Q: What does BLYP+D3 give for a sheet of ZnPS3 [C2/m] (3 layers)?
A: The hole effective mass (harmonic mean over directions) is 0.483 m0.

Q: What does DFT-PBE give for the (001) surface of TaNb2C3 [Immm] (9.5 Å film)?
A: The E_surf is 2.92 J m-2.

Task: estimate the LAK result for V substituting for Hf in AlB2-type HfB2 [P6/mmm] (1 in 8) (remark: doubtful: it includes the strain energy of another functional's geometry).
Answer: substitutional energy 1.47 eV

Task: estimate the DFT-PBE result for a (100)-oriented B2AlN3 surface [I-4m2] (8.2-Å-thick slab).
Answer: ionization potential (IP) 5.42 eV